bare W(110) surface, surface W atom (bonded to H and 10 W; level with the adsorbate-free surface's top heavy atom; one of 2 alike) beside the adsorbed product of the step OH* → O* + H* (earlier: OH is adsorbed alone), adsorbate coverage of 0.88 per nm² by RPBE ΔSCF on r²SCAN+rVV10 geometries (remark: its lab check passed, but had no case like this; the product may have lower forms) => W 4f7/2 BE (vs. EF, one-point calibration to experiment) 31.15 eV, W 4f7/2 binding energy shift relative to the substrate peak -0.24 eV